At the DFT-PBEsol level, ZrO$_{2}$ (polar orthorhombic Pca2₁) doped with Lu on 12.5% of the cation sublattice and charge-balanced by vacancies on 3.12% of O sites (relaxed lattice parameters and positions (zero stress), one Zr$_{28}$Lu$_{4}$O$_{62}$ SQS, no configurational averaging) (remark: not checked against measurements) shows a lattice constant a of 5.243 Å, a lattice constant b of 5.086 Å and a lattice constant c of 5.111 Å.
According to r²SCAN+rVV10, h-BN-like layered hexagonal ZnO (layers held flat) (epitaxially strained to the (0001) plane of the wurtzite phase at -2% biaxial strain) (remark: not checked against measurements) has a lattice constant a of 3.161 Å and a lattice constant c of 4.988 Å.
At the DFT-r2SCAN level, wurtzite ZnO doped with 16.7% Mg on the cation sites ((0001) film, -2% epitaxial strain, one Zn$_{40}$Mg$_{8}$O$_{48}$ SQS supercell) (remark: not checked against measurements) shows a lattice constant a of 3.176 Å and a lattice constant c of 5.298 Å.
At the r²SCAN+rVV10 level, HfO$_{2}$ (polar orthorhombic Pca2₁) doped with Cr on 18.8% of the cation sublattice and charge-balanced by vacancies on 4.69% of O sites (relaxed lattice parameters and positions (zero stress), one Hf$_{26}$Cr$_{6}$O$_{61}$ SQS, no configurational averaging) (remark: not checked against measurements) shows a lattice constant a of 5.176 Å, a lattice constant b of 4.998 Å and a lattice constant c of 5.021 Å.
At the RPBE level, ScRh$_{3}$ (space group Pm-3m) shows a lattice constant a of 3.956 Å. Measurements on ScRh3 (Pm-3m) find a = 3.898 Å (ordered Cu3Au type).
According to DFT-PBEsol, wz-GaN:Li,Ta with 8.33% Li and 8.33% Ta as percentages of all cation sites (relaxed lattice parameters and positions (zero stress), one Ga$_{40}$Li$_{4}$Ta$_{4}$N$_{48}$ SQS, no configurational averaging) (remark: not checked against measurements) has a lattice constant a of 3.223 Å and a lattice constant c of 5.178 Å.
At the DFT (LDA) level, wurtzite AlN with hafnium substituted on 6.25% of cation sites and a compensating cation-vacancy concentration of 2.08% of cation sites ((0001) film, 0% epitaxial strain, one Al$_{44}$Hf$_{3}$N$_{48}$ SQS supercell) (remark: not checked against measurements) shows a lattice constant a of 3.123 Å and a lattice constant c of 4.961 Å.
At the DFT-r2SCAN level, wz-GaN:Sr,Hf with 12.5% Sr and 12.5% Hf as percentages of all cation sites (relaxed lattice parameters and positions (zero stress), one Ga$_{36}$Sr$_{6}$Hf$_{6}$N$_{48}$ SQS, no configurational averaging) (remark: not checked against measurements) shows a lattice constant a of 3.338 Å and a lattice constant c of 5.326 Å.